Task: estimate the r2SCAN ΔSCF on r2SCAN+rVV10 geometries result for an S atom (bonded to 3 Ru of the surface) of adsorbed atomic S on Ru(0001)-(2×2) with 0.25 ML of O in hcp sites (at a coverage of 0.99/nm²) (remark: not checked against measurements).
Answer: XPS chemical shift of S 2p3/2 vs. S bonded to 2 H in H2S(g) (adsorbate-free surface work function added) -3.58 eV, initial-state S 2p3/2 binding energy shift (vs. S bound to 2 H in gaseous H2S, work function of the adsorbate-free surface added) 1.10 eV and final-state (FS) term of the S 2p3/2 CLS (ref. S bound to 2 H in H2S gas, adsorbate-free surface WF added) -4.68 eV

Task: estimate the r2SCAN + T-matrix and Boltzmann transport result for C-site Ca (Ca_C) in 4H-SiC (4H polytype, off-center Ca on the hexagonal C site, charge state +2, free-carrier scattering neglected, defect concentration 1×10²⁰ cm⁻³, directionally averaged) (remark: this method missed its lab check on dopants that give free carriers; the defect's scattering is probably a little low; may not be converged in the phonon mesh; rough, as its electronic state depends on the k-points).
Answer: thermal conductivity (lattice part, 200 K) 233 W/m-K, thermal conductivity (lattice part, 400 K) 108 W/m-K and thermal conductivity (lattice part, 600 K) 76.6 W/m-K

Task: estimate the r2SCAN + transition-state theory with a kT/h prefactor result for O vacancy near the amorphous Al2O3/amorphous SiO2 interface (0.9 Å into the amorphous SiO2 from interface 1, total charge 0, reaction: Si-Si + HF → Si-F + H-Si) (remark: one path at one site in one model; not checked against measurements).
Answer: log10 of the ZPE-corrected forward rate constant in s⁻¹ at 125 °C -8.3, log10 of the ZPE-corrected forward rate constant in s⁻¹ at 400 °C 0.6, zero-point-corrected log10 of the reverse reaction rate in s⁻¹ at 125 °C -9.4 and zero-point-corrected log10 of the reverse reaction rate in s⁻¹ at 400 °C -0.1

Task: estimate the HSE06 on r2SCAN geometries result for an In atom (bonded to 6 O at 2.09 to 2.48 Å) in In-Ga-O in the amorphous phase (In:Ga at. ratio 2:1) (defect-free, melt-quenched sample 8) (remark: such values missed their lab check, which had only other elements; a learned potential made the glass).
Answer: indium-115 quadrupolar coupling C_Q 271 MHz

Q: What does r2SCAN-D4//ωB97X-D3(BJ) give for the gas-phase dissociative electron attachment e⁻ + S(OtBu)2 → S(OtBu)⁻ + OtBu (remark: not checked against measurements)?
A: The thermodynamic threshold energy at 0 K is 1.09 eV.

Q: What does HSE06 hybrid DFT give for the H-decorated C_O defect in the near-interface region of a-Al2O3 on bixbyite In2O3(001) (6.2 Å from interface 1, on the bixbyite In2O3 side) (remark: one site in one model)?
A: The spin-only total magnetic moment of the supercell, charge state 0 is 1 μB and the largest Hirshfeld-projected spin on any one atom, an C atom, charge state 0 is 0.56 μB.

Q: What does harmonic transition-state theory on rev-vdW-DF2 give for the reaction Ru(acac)2(CO)* → Ru(acac)(CO)* + acac* on Al/Ru-terminated RuAl(110) (acac: acetylacetonate) (remark: this method missed its lab check on barriers)?
A: The log10 of the forward rate coefficient in s⁻¹ at 200 °C is 10.3, the log10 of the forward rate coefficient in s⁻¹ at 300 °C is 10.7, the log10 of the forward rate coefficient in s⁻¹ at 400 °C is 11.1 and the common logarithm of the rate constant of the back reaction in s⁻¹ per site, at 300 °C and unit coverages is 6.7.

Q: What does r2SCAN+rVV10 on r2SCAN geometries give for an In atom inserted into amorphous CaMgSi2O6 (+3 charge state, Fermi level at the middle of the gap, averaged over supercells using the most stable site in each) (remark: not checked against measurements; a learned potential made the glass)?
A: The E_sol vs. bulk In is 1.20 eV and the E_sol (ref. free In atom) is -1.45 eV.

Task: estimate the optB88-vdW//rev-vdW-DF2 result for the reaction Co(acac)2* → Co(acac)* + acac* on Si-terminated CoSi2(111) precovered with 2.7 acac per nm² (1.49 nm² cell, acac: acetylacetonate) (remark: the same calculation in rev-vdW-DF2 missed its lab check on clean surfaces' barriers; an adsorbed state may be short-lived; the barrier may be far too high, as the path may not begin at the reactant's lowest pose; the layer rearranges into a higher form than its reference, and a lower one may exist; the search may have missed a lower arrangement of the layer).
Answer: Ea from the adsorbed reactant 1.79 eV

Task: estimate the RPBE//rev-vdW-DF2 result for PtCp adsorbed on Pt(111) (remark: the same calculation in rev-vdW-DF2 missed its lab check).
Answer: E_f [reference phases: Pt(s), CH4(g), H2(g)] 6.15 eV

Q: What does HSE06 hybrid DFT give for interstitial H near the pseudomorphic Al0.25Ga0.75As/GaAs(001) interface (z = 0.1 Å into GaAs from interface 1, at charge +1 1 As and 1 Ga neighbours, at charge -1 1 Ga neighbours) (remark: one site in one model)?
A: The spin-only total magnetic moment of the supercell, charge state 0 is 1 μB, the length of the shortest bond formed by the H atom, with Ga, charge state 0 is 1.674 Å, the net atomic charge on the H atom from IAO population analysis, charge state 0 is -0.07 e and the largest Hirshfeld-projected spin on any one atom, an As atom, charge state 0 is 0.33 μB.

Q: What does r2SCAN+rVV10 give for BCl3 on GaN(0001) with a 3/4-monolayer H termination on surface Ga (25% of top Ga uncapped) (molecularly adsorbed at 0.95 per nm²) (remark: the slab has an unscreened polarization field; a bond of the surface opens)?
A: The distortion energy of the surface on adsorption is 1.49 eV, the adsorbate preparation energy is 1.64 eV, the E_int between the deformed adsorbate and surface is -4.94 eV, the nonlocal dispersion contribution to the adsorption energy is -0.41 eV, the adsorption-induced change in zero-point energy is 0.03 eV and the maximum adsorbate vibrational wavenumber (harmonic approximation) is 830 cm^-1.

Task: estimate the r2SCAN+rVV10 result for wurtzite-structure Al0.75Sc0.25N containing 8.33 at.% magnesium and 8.33 at.% hafnium relative to total cations (zero external stress, single Al28Sc12Hf4Mg4N48 SQS cell, concerted ferroelectric switching via layered hexagonal geometry).
Answer: transition-state volume per cation 22.53 Å³, ratio of lattice constants c/a at the transition state 1.293 and theoretical energy gap (at the transition state) 1.99 eV

Q: What does r2SCAN ΔSCF give for a Zr atom (bonded to 7 O at 2.02 to 2.41 Å; 4.0 Å from the defect's centre; 2.7 Å into the orthorhombic Hf0.5Zr0.5O2 from the electrode's outer plane that the polarization points towards) at Cl on O's site (1.6 Å into the orthorhombic Hf0.5Zr0.5O2 from the electrode's outer plane that the polarization points towards) in a stack of orthorhombic Hf0.5Zr0.5O2 between TiN(111) electrodes (remark: atoms' shifts narrowly missed their lab check; one small model of the interface; includes a wider rearrangement of the stack; atoms move off their sites; the stack's own moments are left out; without the defect, a final state screened by an electron from the metal, up to 1 eV under the poorly screened one; a final state screened by an electron from the metal, up to 1 eV under the poorly screened one)?
A: The Zr 3d BE shift vs. the same atom without the defect is -0.03 eV.

Task: estimate the r2SCAN + one-dimensional multiphonon theory with HSE06 coupling result for As on C's site next to a vacancy of C in C (Fd-3m) (net spin 2 μB at charge +1 and 1 μB at charge 0) (remark: other routes probably dominate; such values missed their lab check badly, and real capture can be far faster).
Answer: direct multiphonon hole capture cross-section at room temperature, charge state 0 7.4e-16 cm²

Task: estimate the ωB97M-V//ωB97X-D3(BJ) result for the bimolecular gas-phase insertion step GeH2 + SiH(CH3)3 → CH3GeH2SiH(CH3)CH3.
Answer: ΔrH(298 K) -143.9 kJ mol⁻¹, reaction Gibbs energy ΔrG at 100 °C and 1 bar -90.2 kJ mol⁻¹, reaction Gibbs energy ΔrG at 200 °C and 1 bar -75.2 kJ mol⁻¹, reaction Gibbs energy ΔrG at 300 °C and 1 bar -60.1 kJ mol⁻¹ and reaction Gibbs energy ΔrG at 400 °C and 1 bar -45.1 kJ mol⁻¹

Q: What does HSE06 ΔSCF on r2SCAN geometries give for an In atom (with a share of the trapped electrons; neighbours O at 2.10, 2.13, 2.17 and 2.20 Å; nearest metal Ga at 3.12 Å; 1.85 Å from the defect) at an O vacancy (charge 0; the missing O was bonded to 4 In; nearest metals In at 1.8 Å, In at 2.0 Å, In at 2.4 Å, In at 2.6 Å and In at 3.3 Å) in In-Ga-O in the amorphous phase (In:Ga at. ratio 3:1) (remark: not checked against measurements; a learned potential made the glass; it may ionize in a larger cell)?
A: The In 3d XPS binding energy shift vs. the mean over In atoms in the defect-free film is -0.70 eV.

Task: estimate the r2SCAN ΔSCF on r2SCAN+rVV10 geometries result for a surface Al atom (bonded to 5 O; 2.4 Å below the adsorbate-free surface's top heavy atom) beside intact adsorbed PH3 on clean amorphous Al2O3 surface (at a coverage of 0.90/nm²) (remark: its lab check passed, but had no case like this; one small patch, and a learned potential made the glass).
Answer: Al 2p3/2 relative binding energy (substrate line set to zero) 0.26 eV, initial-state Al 2p3/2 chemical shift referenced to the substrate signal 0.13 eV and Al 2p3/2 final-state shift vs. the substrate line 0.13 eV

Q: What does harmonic transition-state theory on RPBE//rev-vdW-DF2 give for the reaction Rh(acac)(CO)2* → Rh(acac)(CO)* + CO* on Rh(211) precovered with 7.3 CO per nm² (1.78 nm² cell, acac: acetylacetonate) (remark: may be too fast, as any rise to the separated fragments isn't counted)?
A: The log10 of the reactive sticking probability at 300 °C, assuming no blocking by the layer is -20.8.

Task: estimate the r2SCAN+rVV10 result for a restructured amorphous SiO2 surface bearing free OH groups following uptake of 1.4 HCl per nm² (1.45 nm² supercell) (remark: a rebuilt layer, which a real surface needn't reach; one patch of a glass that a learned potential made).
Answer: mean atoms-in-molecules (AIM) charge by Bader partitioning for added Cl with Si coordination number 1 -0.78 e and average Cl-Si distance for added Cl with 1 bonded Si neighbors 2.019 Å

Task: estimate the RPBE//rev-vdW-DF2 result for the splitting of adsorbed Ir(acac)(CO)2 into Ir(CH3C(O)CC(CH3)O)(CO)2* and H* on Ir(111) with a preadsorbed Al density of 11.2 per nm² (1.61 nm² cell, acac: acetylacetonate) (remark: the barrier may be far too high, as the path may not begin at the reactant's lowest pose; the surface itself rearranges; the search may have missed a lower arrangement of the layer; the barrier may be too low, as DFT didn't follow the whole path).
Answer: saddle-point energy with respect to the gaseous reactant -0.16 eV

Task: estimate the RPBE on r2SCAN+rVV10 geometries result for a shorted capacitor of tetragonal (P4mm) BaTiO3 (001) between Pt(001) electrodes (17 cation planes thick, ending in BaO, fcc Pt strained to fit the film, abrupt single-domain model, with Sr in place of all the outermost cations at its top interface, polarized toward the top interface) (remark: the same calculation in HSE06 missed its lab check).
Answer: electron barrier height for polarization directed away from the interface 0.58 eV, n-type Schottky barrier with polarisation pointing towards the interface 0.46 eV, hole barrier height for polarization directed away from the interface 1.32 eV and hole injection barrier at the electrode to which the polarization points 1.44 eV

Q: What does HSE06 on r2SCAN geometries give for a Ga atom (bonded to 4 O; 3.49 Å from the defect) at an O vacancy holding one H (charge +1; as H on metal; the missing O was bonded to 3 Ga; nearest metals Ga at 1.8 Å, Ga at 1.9 Å, Ga at 2.8 Å, Ga at 3.5 Å and Ga at 3.7 Å) in Ga-Zn-O in the amorphous phase (Ga:Zn at. ratio 2:1) (remark: such values missed their lab check; a learned potential made the glass; includes a lasting rearrangement of the glass)?
A: The ⁷¹Ga quadrupole coupling C_Q (eQV_zz/h) is -24.5 MHz.

Task: estimate the r2SCAN meta-GGA result for an O atom (bonded to 3 Ga; 2.78 Å from the defect) at an O vacancy (charge +2; the missing O was bonded to 3 Ga; nearest metals Ga at 1.8 Å, Ga at 2.3 Å, Ga at 2.4 Å, Ga at 2.5 Å and In at 3.5 Å) in In-Ga-O in the amorphous phase (In:Ga at. ratio 1:5) (remark: not checked against measurements; a learned potential made the glass; without the cell's charged background, about 0.2 eV higher per unit of positive charge; with the core hole its sign may differ).
Answer: initial-state contribution to the O 1s binding energy shift from the average over O atoms in the defect-free film 0.33 eV and change in the atom's initial-state O 1s binding energy on introducing the defect 0.33 eV